First-principles data

formula	system	functional	result
atomic B on the Si/Ti-terminated C54-TiSi2(131) surface	axes a < b < c, 1.4 B atoms/nm², most stable site	rev-vdW-DF2	Δr_max (host atoms) 0.45 angstrom; host-lattice strain energy 0.90 eV
TS for inward diffusion of H into the stepped Ir(211) surface	the most weakly bound atom of an adsorbed layer of 15.1 H atoms/nm² (11 per cell), with the others left on the surface, between its most stable site on the surface and that up to 2.15 Å deep	rev-vdW-DF2	max. host atom displacement (combined effect of all H in the cell) 0.19 angstrom; substrate deformation energy per supercell caused by all its H atoms 0.60 eV
the transition state for diffusion of F into the Al-terminated Al3Ti(110) surface	1.4 F atoms/nm², between its most stable site up to 2.15 Å deep and that 2.15 to 5 Å deep	rev-vdW-DF2	Δr_max (host atoms) 0.78 angstrom; host-lattice strain energy 0.81 eV
O adsorbed on Sc-terminated ScSi(010)	axes c < a < b, the most weakly bound atom of an adsorbed layer of 5.2 O atoms/nm² (3 per cell), with the others left on the surface, most stable site	rev-vdW-DF2	max. host atom displacement (combined effect of all O in the cell) 0.67 angstrom; substrate deformation energy per supercell caused by all its O atoms 2.24 eV